C on B's site beside an adatom of H in free-standing monolayer h-BN by HSE (remark: such sites, shapes and spins missed their lab check) -> nearest-neighbor C–H distance in charge state +1 1.14 Å, net atomic charge of C from Bader analysis, charge state +1 1.06 e, nearest-neighbor H–C distance in charge state +1 1.14 Å, net atomic charge of H from Bader analysis, charge state +1 0.12 e, net spin polarization N_↑ − N_↓ in the 0 charge state 0.0 Bohr magnetons, nearest-neighbor C–H distance in charge state 0 1.10 Å